Simulation summary

With r2SCAN, we obtain for VGeSi [F222, #22] a density of states N(E) averaged over approximately E_F ± 0.2 eV of 0.554 states/eV per atom.

Calculations on CoNiSi(110) [F-43m, #216] (film 7.6 angstroms in thickness) with PBE yield a density of states N(E) averaged over approximately E_F ± 0.2 eV of 1.051 states/eV per atom, a spin polarization near E_F of -34.49 % and a maximum atom-resolved spin moment of 0.875 Bohr magnetons.

Calculations on B1 scandium monoantimonide(001) (film 14.7 angstroms in thickness) with RPBE yield a density of states N(E) averaged over approximately E_F ± 0.2 eV of 0.173 states/eV per atom.

With r2SCAN, we obtain for D019 NbCo3(10-10) (film 9.0 angstroms in thickness) a density of states N(E) averaged over approximately E_F ± 0.2 eV of 1.307 states/eV per atom.

With PBEsol, we obtain for rock-salt ZrC [Fm-3m] a density of states N(E) averaged over approximately E_F ± 0.2 eV of 0.153 states/eV per atom and an average Fermi velocity of 5.633 10⁵ m/s.

Calculations on Nb3CN2(010) [Immm, #71] (film 4.4 angstroms in thickness) with optB88-vdW yield a density of states N(E) averaged over approximately E_F ± 0.2 eV of 0.591 states/eV per atom.

With WC, we obtain for elemental iron(001) [Im-3m, #229] (film 13.8 angstroms in thickness) a density of states N(E) averaged over approximately E_F ± 0.2 eV of 1.259 states/eV per atom, a spin polarization near E_F of 0.83 % and a maximum atom-resolved spin moment of 2.633 Bohr magnetons.

Calculations on Hf2CSi [Pmn21, #31] with RPBE yield a density of states N(E) averaged over approximately E_F ± 0.2 eV of 0.443 states/eV per atom.

Calculations on layered LiMoO2 [R-3m, #166] with LDA yield a density of states N(E) averaged over approximately E_F ± 0.2 eV of 0.241 states/eV per atom and an average Fermi velocity of 6.649 10⁵ m/s.

With PBEsol, we obtain for the (101) surface of theta-Al2Cu [I4/mcm] (9.4 Å film) a density of states N(E) averaged over approximately E_F ± 0.2 eV of 0.385 states/eV per atom.

With PBE, we obtain for WMoGe2Si2(110) [C2/m, #12] (film 12.2 angstroms in thickness) a density of states N(E) averaged over approximately E_F ± 0.2 eV of 0.479 states/eV per atom.

With r2SCAN, we obtain for a sheet of ZrSeTe [P3m1, #156] (N = 3 layers) a density of states N(E) averaged over approximately E_F ± 0.2 eV of 0.180 states/eV per atom.